DFT results

compound  case  method  remark  result
regular Si-N bond near the interface of Si3N4 on the polar faces of Al0.25Ga0.75N  1.1 Å into the amorphous Si3N4 from interface 2, the N face, (000-1), of Al0.25Ga0.75N against Si3N4, total charge 0, reaction: Si-N + H2 → Si-H + H-N  r2SCAN+rVV10  one path at one site in one model; the bonds that change differ from those named; not checked against measurements  forward reaction barrier 2.39 eV; barrier height for the reverse reaction 2.16 eV; EFS − EIS 0.23 eV
O vacancy near the interface of a SiO2 layer on the polar faces of GaN  6.1 Å into the amorphous SiO2 from interface 1, the Ga face, (0001), of GaN against SiO2, total charge 0, reaction: Si-Si + a free H atom → Si• + H-Si, or a bridge of H  LC-ωPBE  one path at one site in one model; the start is hardly a minimum; not checked against measurements  forward reaction barrier 0.03 eV; EFS − EIS -2.10 eV
near-interface Si dangling bond with three O back-bonds at SiO2/Si-strained Si0.75Ge0.25(110)  4.3 Å into the amorphous SiO2 from interface 2, total charge 0, reaction: Si-H + HCl → Si-Cl + H2  r2SCAN  one path at one site in one model; the reactants have a lower arrangement; not checked against measurements  forward reaction barrier 0.99 eV; EFS − EIS -1.52 eV
near-interface trivalent silicon (two Si back bonds, one O back bond), HfSiO4 on Si(001)  0.7 Å into the Si from interface 1, the upper (001) face of Si against HfSiO4, total charge -1, reaction: Si-H + H in a bond of the channel → bare Si + H2  r2SCAN  one path at one site in one model; the bonds that change differ from those named; the H2 is bound to the site; the reactants have a lower arrangement; the same calculation in HSE06 missed its lab check  forward reaction barrier 0.82 eV; EFS − EIS 0.68 eV
V_O near the a-SiO2/1L-MoS2 interface  8.0 Å into the amorphous SiO2 from interface 1, total charge +1, reaction: Si-H-Si → Si-Si + H on a nearby anion  HSE06+D3(BJ)  one path at one site in one model; may include a change elsewhere in the stack; not checked against measurements  forward reaction barrier 2.42 eV
regular near-interface Ge–Ge bond in GeO2/Ge(001) model 2  0.0 Å into the Ge from interface 1, total charge 0, reaction: Ge-Ge + HF → Ge-F + H-Ge  r2SCAN+rVV10  one path at one site in one model; may include a change elsewhere in the stack; not checked against measurements  forward reaction barrier 1.83 eV
O vacancy near the SiO2/Si(001) interface (model 3)  0.9 Å into the Si from interface 1, total charge 0, reaction: Si-Si + H2O → Si-OH + H-Si  r2SCAN  one path at one site in one model; the bonds that change differ from those named; the reactants have a lower arrangement; not checked against measurements  forward reaction barrier 0.34 eV; EFS − EIS -1.12 eV
As dangling bond bonded to three Ga in the HfO2/GaAs(110) interfacial region  1.2 Å into the GaAs from interface 2, the lower (110) face of GaAs against HfO2, total charge 0, reaction: As• + H2O → As-OH + H  HSE06  one path at one site in one model; the released atom ends up bonded, not free; an end point may not be fully relaxed; more than one step, with one saddle converged; the path dips below its start; not checked against measurements  forward reaction barrier 2.10 eV